DFT results

Within r²SCAN+rVV10, the band of the O-H stretch of OH bonded to Hf and Si (one mode per cell) at the reacting site after the step O-H* + Hf(OiPr)4 → O-Hf(OiPr)3* + iPrOH on α-cristobalite SiO2(101) with 4.9 single silanols per nm² (1.6 nm² cell) (remark: such values missed their lab check in r2SCAN+rVV10; the product may have lower forms) is found to have a harmonic wavenumber of 3704 cm-1, an anharmonic wavenumber (Morse estimate) of 3513 cm-1 and a harmonic wavenumber with D in place of H of 2697 cm-1.